First-principles data

* Pt5PdCu6(001) (#10), slab thickness = 19.5 Å: r2SCAN+D3(BJ)-ATM surface formation energy 1.83 J m⁻²
* YCo2AlC (Cmcm), (100) surface, 3.8 Å film: DFT-LDA (remark: doubtful: it includes the strain energy of another functional's geometry) surface formation energy 2.19 J m⁻²
* YPt3P(100) (#107), slab thickness = 5.9 Å: PET-OMAD-S (machine-learned potential) surface formation energy 1.56 J m⁻²
* GaAl4P2As3(11-20) (#160), slab thickness = 4.0 Å: DFT-LDA (remark: doubtful: it includes the strain energy of another functional's geometry) surface formation energy 0.77 J m⁻²
* Pd4Au5(100) (#139), slab thickness = 8.5 Å: SevenNet-l3i5 (machine-learned potential) surface formation energy 1.36 J m⁻²
* Ti3WCo2(101) (#123), slab thickness = 11.5 Å: SevenNet-0 (machine-learned potential) surface formation energy 2.34 J m⁻²
* β-RbCO2(010), slab thickness = 22.6 Å: sX-LDA (remark: doubtful: it includes the strain energy of another functional's geometry) surface formation energy 1.80 J m⁻²
* Ru2GeSi(100) (#4), slab thickness = 9.5 Å: PET-OMAD-S (machine-learned potential) surface formation energy 2.05 J m⁻²
* In2Al2AsSb3(11-20) (#156), slab thickness = 11.0 Å: DFT-LDA (remark: doubtful: it includes the strain energy of another functional's geometry) surface formation energy 0.57 J m⁻²
* PtNi2CuAl4(110) (#99), slab thickness = 10.3 Å: DFT (PBEsol) surface formation energy 1.47 J m⁻²
* Cu2CdSiS4(100) (#121), slab thickness = 8.1 Å: hybrid DFT (HSE06) surface formation energy 0.85 J m⁻²
* FeCr2Se4(010) (#12), slab thickness = 9.0 Å: DFT (r2SCAN) surface formation energy 0.75 J m⁻²
* K2NiF4-type dicalcium silicate(001), slab thickness = 5.8 Å: HISS (remark: doubtful: it includes the strain energy of another functional's geometry) surface formation energy 0.86 J m⁻²
* Pd7SnP2(110) (#69), slab thickness = 5.9 Å: r2SCAN+D3(BJ) (remark: doubtful: it includes the strain energy of another functional's geometry) surface formation energy 1.58 J m⁻²
* YNbN2 (P63/mmc), (11-20) surface, 7.9 Å film: hybrid DFT (HSE06) (remark: doubtful: it includes the strain energy of another functional's geometry) surface formation energy 2.47 J m⁻²
* Ti3Sb (I4/mcm), (101) surface, 11.6 Å film: DFT (PBEsol) surface formation energy 1.67 J m⁻²